Simulation summary

HSE06 hybrid DFT gives CuGe in P2_13 a computed band gap of 0.0 eV.

r2SCAN meta-GGA predicts that MoAl8 in I4/mmm has a density of states within about 0.2 eV of the Fermi level of 0.471 states/eV per atom.

MGGAC gives C10H6Cl2N2S2 in P-1 a mean electron mass of 1.21 m_e.

HSE06 hybrid DFT predicts that Hg2Cd3SSe4 in R3m has a density of 6.330 g/cm³, a mean distance to the nearest neighbour of 2.631 Å, a lattice constant a of 4.319 Å, a lattice constant c of 52.93 Å and a mean distance from the Cd site to its 4 nearest neighbours of 2.646 Å.

PET-OMat-S (machine-learned potential) gives MgSc2Co in P4/mmm a volume of 20 Å³/atom.

DFT (PBEsol) predicts that Pb2SnSiP4 in I-4 has a volume of 24 Å³/atom.

r2SCAN meta-GGA gives Zr3Fe2Cu in P4/mmm an energy of formation of 0.0 eV/atom.

MS2 predicts that FeCoPtPd in Pmmm (in the FeCoPtNi lattice) has a density of states within about 0.2 eV of the Fermi level of 0.402 states/eV per atom, a mean Fermi velocity of 5.697 10⁵ m/s, a spin polarisation near the Fermi level of -18.13 % and a largest spin moment on one atom of 3.022 μB.

HSE12s gives Ga2Al2NAs3 in Cm (in the Ga2Al2NP3 lattice) a computed smallest direct gap of 0.343 eV.

DFT-LDA gives Mg2Ta2Sc in I4/mmm a volume of 19 Å³/atom.

HSE06 hybrid DFT predicts that Ba2Al2O5 in P4/mmm (P = 10 GPa) has a volume of 12 Å³/atom.

rVV10 predicts that C9H11ClN2O in P-1 (P = 2 GPa) (remark: doubtful) has a hole mass (harmonic mean over directions) of 1.637 m_e.